Task: estimate the DFT (LDA) result for h-BN.
Answer: calculated electronic band gap 3.39 eV
When it is measured, the band gap is 5.97 eV (h-BN, approximate).

Q: What does DFT (PBE) give for InScNP (P3m1)?
A: The direction-averaged hole mass m<sub>h</sub> (harmonic mean) is 0.325 m_0, the G<sub>Hill</sub> is 30.24 GPa, the isotropic Young's modulus in the Voigt–Reuss–Hill (VRH) scheme is 81.27 GPa, the C11 is 141.8 GPa and the C12 is 72.05 GPa.

Task: estimate the DFT (PBE) result for YAlN<sub>2</sub> (P-6m2).
Answer: ΔH<sub>f</sub> -1.05 eV/atom

Task: estimate the vdW-DF-C09 result for B2 RuSi (ε<sub>biax</sub> = +3% in the (110) plane).
Answer: strain energy per atom 26.89 meV per atom and average in-plane normal stress (+ tensile, − compressive) 11.03 GPa